Computed values

When the point defect Bi$_{Sn}$ (site 4 of 7) in MgSn$_{7}$O$_{8}$ (space group #107) (site fraction 1/14) is calculated with PET-OMAD-S+D3(BJ) (machine-learned potential), the substitution energy is 1.12 eV. We ran r2SCAN-L on the (11$\bar{2}$0) surface plane of Ga$_{2}$Al$_{3}$P$_{5}$ (space group #160) (d$_{slab}$ = 7.7 Å) and found that its electron affinity is 4.18 eV. We ran hybrid DFT (HSE06) on the (100) surface of Sc2SnO2 (space group I4/mmm) (7.1 Å film) and found that its calculated band gap is 0.00 eV. We ran DFT (PBEsol) on the (10$\bar{1}$0) surface plane of Zr$_{3}$Co$_{2}$PtAl$_{3}$ (space group #189) (d$_{slab}$ = 18.0 Å) and found that its density of states within about 0.2 eV of the Fermi level is 0.715 states/eV per atom. We ran hybrid DFT (HSE06) on Au substituting for Pd in Ca2PtPdSn4 (space group Amm2) (1 in 4) and found that its substitution energy is 1.08 eV. When MgH6Cu3O6Cl2 (space group P-3m1) is calculated with PBEsol+DMFT, the largest lasting moment of a d shell in the paramagnet is 0.878 μB and the largest instantaneous moment of a d shell is 0.946 μB. We ran DFT (PBEsol) on the point defect Ar$_{i}^{0}$ in AuAg (space group #164) (36-site supercell, μ_Au at the Au-rich limit) and found that its defect formation energy is 7.45 eV. We ran DD-RSH-CAM on SrHfO3 (space group Cmcm) and found that its calculated widest gap near the Fermi level is 6.870 eV and its calculated gap between filled and empty levels is 6.870 eV. Experimentally, SrHfO3 (cubic perovskite, Pm-3m) has a band gap of 6.1 eV. We ran rMS-RPBEl on the point defect Bi$_{Sn}$ in a sheet of SnTeS$_{4}$ (site fraction 1/12) (remark: doubtful) and found that its net spin moment of the cell is 1 μB. We ran hybrid DFT (HSE06) on the (110) surface plane of YPtPdIn (space group #216) (d$_{slab}$ = 9.5 Å) and found that its work function is 3.55 eV. When the point defect K$_{La}^{0}$ in KLaFe$_{2}$O$_{6}$ (space group #123) (supercell size: 40 atoms, reference: pure elements) is calculated with hybrid DFT (HSE06) (remark: doubtful: it includes the strain energy of another functional's geometry), the defect formation energy is 9.22 eV. When the point defect Ge$_{In}$ (14-fold site) in LaY$_{2}$In$_{3}$ (space group #123) (site fraction 1/12) is calculated with DFT (r2SCAN), the lattice constant a is 3.792 Å, the lattice constant c is 11.52 Å, the mean distance from the doped site to its 14 nearest neighbours is 3.426 Å and the change in volume per atom is -1.015 %. We ran hybrid DFT (HSE06) on Pd$_{2}$CuAl$_{4}$ (space group #123) and found that its density of states within about 0.4 eV of the Fermi level is 0.259 states/eV per atom. We ran hybrid DFT (HSE06) on the (11$\bar{2}$0) surface plane of Mg$_{2}$Cd$_{2}$S$_{3}$Te (space group #160) (d$_{slab}$ = 4.2 Å) and found that its electron affinity is 3.19 eV. When CaP$_{2}$O$_{4}$H$_{4}$ (space group #15) is calculated with DD-RSH-CAM, the calculated widest gap near the Fermi level is 9.658 eV and the calculated gap between filled and empty levels is 9.658 eV. When SnGe3RuP4 (space group P1) is calculated with DFT (LDA), the calculated band gap is 0.75 eV. We ran DFT (r2SCAN) on Y$_{2}$Ir$_{3}$Ga (space group #166) and found that its density of states within about 0.4 eV of the Fermi level is 0.594 states/eV per atom. We ran DFT (r2SCAN) on the point defect Va$_{La}^{0}$ in La$_{2}$Pd$_{4}$Ge$_{3}$Si (space group #115) (supercell size: 30 atoms, reference: pure elements) and found that its defect formation energy is 4.63 eV. When the (110) surface of CoNi5 (space group P4/mmm) (5.2 Å film) is calculated with HSE12, the calculated band gap is 0.00 eV. We ran DFT (PBEsol) on the (010) surface plane of tungsten diphosphide (space group #12) (d$_{slab}$ = 9.4 Å) and found that its surface energy is 2.06 J/m². We ran rVV10 on a two-dimensional structure of NbW$_{2}$MoS$_{8}$ (space group #6) (thickness of 2 layers) and found that its density of states within about 0.2 eV of the Fermi level is 0.330 states/eV per atom. When the (101) surface of PdAuIn4 (space group P4/mmm) (11.1 Å film) is calculated with HISS (remark: doubtful: it includes the strain energy of another functional's geometry), the surface energy is 0.84 J/m². We ran hybrid DFT (HSE06) on Li substituting for Pt in orthorhombic PtSi (space group Pnma) (1 in 16) (remark: doubtful: it includes the strain energy of another functional's geometry) and found that its substitution energy is 1.35 eV. We ran DFT (PBEsol) on the (110) surface plane of WCo$_{2}$Al (space group #123) (d$_{slab}$ = 9.6 Å) and found that its density of states within about 0.2 eV of the Fermi level is 0.785 states/eV per atom. We ran DFT (LDA) on Ag$_{3}$GeS$_{4}$ (space group #121) and found that its density of states within about 0.4 eV of the Fermi level is 0.488 states/eV per atom. When a two-dimensional structure of 4H-silver iodide (thickness of 3 layers) is calculated with DFT (r2SCAN), the electron affinity is 3.75 eV. When HfZr$_{2}$TiSi$_{4}$O$_{16}$ (space group #115) is calculated with DFT (PBEsol), the volume is 10.6 Å³ per atom. When the (010) surface plane of honeycomb layered Na$_{3}$SbCo$_{2}$O$_{6}$ (d$_{slab}$ = 4.5 Å) is calculated with r2SCAN+rVV10, the largest spin moment on one atom is 2.472 μB. When the point defect Va$_{Cd}^{0}$ in CdZn$_{2}$O$_{3}$ (space group #9) (supercell size: 36 atoms, reference: pure elements) is calculated with DFT (r2SCAN), the defect formation energy is 5.09 eV. When the point defect Si$_{P}$ (site 3 of 3) in Ga$_{4}$Al$_{3}$P$_{3}$Sb$_{4}$ (space group #160) (8.33% Si-doped) is calculated with r2SCAN+D3(BJ), the calculated gap between filled and empty levels is 0.000 eV. We ran r2SCAN+D4 on SrZnBiH (space group #156) and found that its energy of formation is -0.63 eV per atom. When the (10$\bar{1}$0) surface plane of BaNi$_{2}$Si (space group #194) (d$_{slab}$ = 13.9 Å) is calculated with hybrid DFT (HSE06) (remark: doubtful: it includes the strain energy of another functional's geometry), the surface energy is 1.16 J/m².